compound, method, remark, log10 of the forward rate constant in s⁻¹ (200 °C), log10 of the forward rate constant in s⁻¹ (300 °C), log10 of the forward rate constant in s⁻¹ (400 °C), "log10 of the backward rate constant in s⁻¹ (300 °C, per site at unit coverages)"
*SiHCl → *SiH + *Cl on C54-TiSi2(111) (Si-terminated), harmonic transition-state theory on r²SCAN+rVV10//rev-vdW-DF2, "the same calculation in rev-vdW-DF2 missed its lab check on barriers; no saddle, as the path falls straight to the products", 5.3, 6.5, 7.4, 8.8